Calculated properties

quartz (SiO$_2$) [No. 152], +2% biaxial (0001) strain at constant perpendicular cell length by BKS (force field) -> total energy per atom referenced to zero strain 3.002 meV per atom, mean in-plane stress σ$_∥$ (positive = tensile) 1.819 GPa
MgCdZnO$_3$ [No. 8], +1.5% [010]/[001] shear strain by PBEsol -> total energy per atom referenced to zero strain 0.481 meV per atom, shearing stress (τ) 0.780 GPa
TiSnS$_4$ [No. 164], +2.4% equibiaxial strain in (0001) by PBE+D3(BJ) -> total energy per atom referenced to zero strain 10.53 meV per atom, mean in-plane stress σ$_∥$ (positive = tensile) 3.574 GPa
Os4GeSi3 [R3], -3% biaxial strain in the (11-20) plane by MACE-MPA-0 (machine-learned potential) -> total energy per atom referenced to zero strain 27.36 meV per atom, mean in-plane stress σ$_∥$ (positive = tensile) -11.84 GPa
Cd2SeTe [R3m], -3% biaxial strain in the (0001) plane by bond-order (force field) -> total energy per atom referenced to zero strain 11.86 meV per atom, mean in-plane stress σ$_∥$ (positive = tensile) -2.250 GPa
Al$_2$AsSb [No. 160], -4.5% axial strain along [0001] at fixed cross-section by PBEsol -> total energy per atom referenced to zero strain 20.74 meV per atom, uniaxial stress (tension positive) -5.710 GPa
BaAgAs [No. 194], ε_[0001] = -1.5%, uniaxial by TPSS -> total energy per atom referenced to zero strain 1.072 meV per atom, uniaxial stress (tension positive) -0.775 GPa
FePtNi$_6$ [No. 225], +1% equibiaxial strain in (111) by EAM (force field) -> total energy per atom referenced to zero strain 2.593 meV per atom, mean in-plane stress σ$_∥$ (positive = tensile) 3.656 GPa
WMoIrAg [No. 25], ε_[100] = +1.6%, uniaxial by PET-OMat-S (machine-learned potential) -> total energy per atom referenced to zero strain 4.217 meV per atom, uniaxial stress (tension positive) 4.965 GPa
BaSr$_3$Si$_4$N$_8$ [No. 8], +3% biaxial (001) strain at constant perpendicular cell length by CHGNet 0.3.0 (machine-learned potential) -> total energy per atom referenced to zero strain 14.01 meV per atom, mean in-plane stress σ$_∥$ (positive = tensile) 4.810 GPa
wurtzite LiCl, -1.6% equibiaxial strain in (0001) by PBEsol -> total energy per atom referenced to zero strain 1.415 meV per atom, mean in-plane stress σ$_∥$ (positive = tensile) -0.631 GPa
ScMnCo [No. 38], -1% equibiaxial strain in (100) by MACE-MPA-0 (machine-learned potential) -> total energy per atom referenced to zero strain 2.312 meV per atom, mean in-plane stress σ$_∥$ (positive = tensile) -2.724 GPa
Ni$_2$Cu$_3$ [No. 139], ε_[110] = +3%, uniaxial by PBEsol -> total energy per atom referenced to zero strain 3.468 meV per atom, uniaxial stress (tension positive) 3.610 GPa
In$_2$Al$_4$N$_5$P [No. 156], -1% equibiaxial strain in (0001) by PET-MAD-S 1.6 (machine-learned potential) -> total energy per atom referenced to zero strain 2.373 meV per atom, mean in-plane stress σ$_∥$ (positive = tensile) -2.872 GPa
Na$_2$MnCl$_4$ [No. 55], ε_[001] = -3%, uniaxial by SevenNet-l3i5 (machine-learned potential) -> total energy per atom referenced to zero strain 2.510 meV per atom, uniaxial stress (tension positive) -1.185 GPa
epsilon-InSe [No. 187], +2% biaxial (0001) strain at constant perpendicular cell length by PET-OMAD-S+D3(BJ) (machine-learned potential) -> total energy per atom referenced to zero strain 6.426 meV per atom, mean in-plane stress σ$_∥$ (positive = tensile) 1.749 GPa
Sc$_4$InAlN$_6$ [No. 12], ε_[001] = +1%, uniaxial by PBE -> total energy per atom referenced to zero strain 1.198 meV per atom, uniaxial stress (tension positive) 3.385 GPa
BiSbI$_6$, 2D form, isotropic in-plane strain of +0.8% by PBEsol -> total energy per atom referenced to zero strain 0.288 meV per atom, avg. in-plane σ$_{2D}$ (tension > 0) 0.117 N/m
Fe$_3$RhN [No. 221], -1.6% equibiaxial strain in (111) by r2SCAN (remark: doubtful) -> total energy per atom referenced to zero strain -1.848 meV per atom, mean in-plane stress σ$_∥$ (positive = tensile) -1.230 GPa
Ag6InSn [P4/mmm], +1.5% biaxial strain in the (001) plane by PET-OMat-S (machine-learned potential) -> total energy per atom referenced to zero strain 0.513 meV per atom, mean in-plane stress σ$_∥$ (positive = tensile) 0.231 GPa
Cu2O [Pn-3m], +1.5% uniaxial strain along [111] by PBEsol -> total energy per atom referenced to zero strain 0.023 meV per atom, uniaxial stress (tension positive) 0.092 GPa
Ruddlesden-Popper Ba$_2$SnO$_4$, +1.5% equibiaxial strain in (110) by rigid-ion Morse (force field) -> total energy per atom referenced to zero strain 4.748 meV per atom, mean in-plane stress σ$_∥$ (positive = tensile) 3.003 GPa
Hg$_2$SSe [No. 115], +1% biaxial (001) strain at constant perpendicular cell length by revPBE (remark: doubtful: it includes the strain energy of another functional's geometry) -> total energy per atom referenced to zero strain -2.557 meV per atom
In3AsSb2 [I4/mmm], -1.5% biaxial strain in the (001) plane by SevenNet-0 (machine-learned potential) -> total energy per atom referenced to zero strain 4.316 meV per atom, mean in-plane stress σ$_∥$ (positive = tensile) -1.723 GPa
PbSiCl6 [C2], -1.2% uniaxial strain along [100] by MACE-MPA-0+D3(BJ) (machine-learned potential) -> total energy per atom referenced to zero strain 0.148 meV per atom, uniaxial stress (tension positive) -0.141 GPa
MnFe$_2$Pt$_4$Ni$_5$ [No. 25], +2% biaxial (100) strain at constant perpendicular cell length by LDA (remark: doubtful) -> total energy per atom referenced to zero strain 15.11 meV per atom
Hf$_3$ZrC$_2$N$_2$ [No. 12], -2.4% equibiaxial strain in (001) by PBE (remark: doubtful) -> total energy per atom referenced to zero strain 26.04 meV per atom
GaAl$_3$As$_4$ [No. 6], +1.5% [001]/[100] shear strain by MACE-MPA-0+D3(BJ) (machine-learned potential) -> total energy per atom referenced to zero strain 0.435 meV per atom, shearing stress (τ) 0.406 GPa
Cd$_2$SSe [No. 156], ε_[0001] = -1.5%, uniaxial by Stillinger-Weber (force field) -> total energy per atom referenced to zero strain 1.846 meV per atom, uniaxial stress (tension positive) -1.496 GPa
Al$_2$NP [No. 160], +3.38% [0001]/[1-100] shear strain by MACE-MPA-0+D3(BJ) (machine-learned potential) -> total energy per atom referenced to zero strain 2.695 meV per atom, shearing stress (τ) 1.722 GPa
LiNbO$_3$ [No. 14], ε_[010] = +3%, uniaxial by PBEsol -> total energy per atom referenced to zero strain 3.631 meV per atom, uniaxial stress (tension positive) 3.431 GPa
Sn$_4$P$_3$ [No. 166], +1.5% axial strain along [11-20] at fixed cross-section by MACE-MPA-0 (machine-learned potential) -> total energy per atom referenced to zero strain 1.284 meV per atom, uniaxial stress (tension positive) 1.138 GPa